Calculated properties

1. Ti₁₀Ga₆N (P3̄1m): r²SCAN+SOC density of states within about 0.4 eV of the Fermi energy 0.840 states/eV per atom